Computed values

Formula  Case  Functional  Remark  Energy relative to the wurtzite phase [meV per formula unit]
zinc-blende-type AlN alloyed with Cr at a cation fraction of 25%  fully relaxed Al36Cr12N48 supercell, one special quasi-random structure  LDA  not checked against measurements; a structure has almost no gap, so the k-mesh may be too coarse; an electronic state is unsure  -20.5
zinc blende Al0.67Sc0.33N with Ca on 6.25% of the cation sites and compensating vacancies on 2.08% of the N sites  stress-free, one quasi-random Al29Sc16Ca3N47 cell  r2SCAN  not checked against measurements  135.5
rock salt AlN with Y on 16.7% of the cation sites  stress-free, one quasi-random Al40Y8N48 cell  LDA  the same calculation in r2SCAN+rVV10 missed its lab check  173.0
vacancy-compensated Zr-doped AlN in the layered hexagonal phase, kept flat, with 6.25% Zr and 2.08% vacancies per cation site  fully relaxed Al44Zr3N48 supercell, one special quasi-random structure  PBEsol  not checked against measurements  123.0
co-substituted layered hexagonal AlN (no buckling allowed) with Be at a cation fraction of 8.33% and O at an anion fraction of 8.33%  fully relaxed Al44Be4N44O4 supercell, one special quasi-random structure  HSE06 on r2SCAN+rVV10 geometries  not checked against measurements  219.4
La-doped rocksalt Al0.75Sc0.25N with 4.17% of the cation sites substituted  fully relaxed Al34Sc12La2N48 supercell, one special quasi-random structure  r2SCAN+rVV10  this method missed its lab check  281.4
Zn-Si co-doped h-BN-like GaN (4.17% Zn, 4.17% Si of cation sites), constrained to be planar  fully relaxed Ga44Zn2Si2N48 supercell, one special quasi-random structure  LDA  not checked against measurements  478.7
rock salt GaN with Mg on 8.33% of the cation sites and Nb on 4.17% of the cation sites  stress-free, one quasi-random Ga42Mg4Nb2N48 cell  PBEsol  the same calculation in r2SCAN+rVV10 missed its lab check  684.2
zinc-blende-type GaN alloyed with Yb at a cation fraction of 25%  fully relaxed Ga36Yb12N48 supercell, one special quasi-random structure  PBEsol  not checked against measurements  62.9
zinc blende AlN with Gd on 4.17% of the cation sites  stress-free, one quasi-random Al46Gd2N48 cell  LDA  not checked against measurements  51.2
layered hexagonal (held flat) AlN with Sc on 41.7% of the cation sites, with the dopants confined to every second basal plane  stress-free, Al28Sc20N48 cell  LDA  not checked against measurements  31.6
calcium and silicon co-doped zinc blende Al0.67Sc0.33N, 4.17 at.% Ca and 4.17 at.% Si on the cation sublattice  fully relaxed Al28Sc16Si2Ca2N48 supercell, one special quasi-random structure  LDA  not checked against measurements  99.9
Al0.67Sc0.33N in the flat-layer P6_3/mmc-type hexagonal structure (planarity imposed), 4.17% of cation sites occupied by B  fully relaxed Al30Sc16B2N48 supercell, one special quasi-random structure  LDA  not checked against measurements  73.7
In-doped rocksalt GaN with 41.7% of the cation sites substituted  fully relaxed Ga28In20N48 supercell, one special quasi-random structure  LDA  the same calculation in r2SCAN+rVV10 missed its lab check  670.0
zinc and tantalum co-doped zinc blende AlN, 33.3 at.% Zn and 16.7 at.% Ta on the cation sublattice  fully relaxed Al24Zn16Ta8N48 supercell, one special quasi-random structure  r2SCAN+rVV10  not checked against measurements  48.1
Na-Ga co-doped h-BN-like ZnO (25% Na, 25% Ga of cation sites), constrained to be planar  fully relaxed Zn24Na12Ga12O48 supercell, one special quasi-random structure  r2SCAN+rVV10  not checked against measurements  41.5
zinc-blende phase of GaN in which zinc substitution for 6.25% of the cations is compensated by vacancies on 2.08% of the nitrogen sublattice  fully relaxed Ga45Zn3N47 supercell, one special quasi-random structure  r2SCAN+rVV10  not checked against measurements  1.4
layered hexagonal (held flat) AlN with Ga on 8.33% of the cation sites  stress-free, one quasi-random Al44Ga4N48 cell  r2SCAN+rVV10  not checked against measurements  254.2
rock salt Ga0.75Sc0.25N with compensating vacancies on 2.08% of the cation sites and compensating vacancies on 2.08% of the N sites  fully relaxed Ga35Sc12N47 supercell, one special quasi-random structure  r2SCAN  the same calculation in r2SCAN+rVV10 missed its lab check  440.2
layered hexagonal (held flat) GaN with Sr on 8.33% of the cation sites and Ti on 8.33% of the cation sites  stress-free, one quasi-random Ga40Sr4Ti4N48 cell  LDA  not checked against measurements  376.2
zinc-blende-type GaN alloyed with Sc at a cation fraction of 33.3%  fully relaxed Ga32Sc16N48 supercell, one special quasi-random structure  HSE06 on r2SCAN+rVV10 geometries  not checked against measurements  62.4
sodium and scandium co-doped zinc blende ZnO, 4.17 at.% Na and 4.17 at.% Sc on the cation sublattice  fully relaxed Zn44Na2Sc2O48 supercell, one special quasi-random structure  r2SCAN  not checked against measurements  31.3
GaN in the flat-layer P6_3/mmc-type hexagonal structure (planarity imposed), 8.33% of cation sites occupied by Er  fully relaxed Ga44Er4N48 supercell, one special quasi-random structure  LDA  not checked against measurements  408.3
hafnium-doped rocksalt Al0.75Sc0.25N, dopant site fraction 12.5%, compensating cation-vacancy site fraction 4.17%  fully relaxed Al28Sc12Hf6N48 supercell, one special quasi-random structure  HSE06 on r2SCAN+rVV10 geometries  the same calculation in r2SCAN+rVV10 missed its lab check  66.1